DFT results

Crystal  Symmetry  Functional  Atomic volume [Å3/atom]
CaZnO2  P3121  r2SCAN meta-GGA  14